First-principles data

HF-induced splitting of Si(OSiH3)2Cl-OSiH3 (SiO2 model cluster) at its Si–O bond under aqueous conditions, extra explicit waters: 3, etchant: 1 M, mechanism: associative by ωB97M-V/SMD//B3LYP-D4 (remark: this method missed its lab check; a structure keeps a stray imaginary mode) → electronic energy of the adduct intermediate IM2 with respect to the separated reactants -27.0 kJ/mol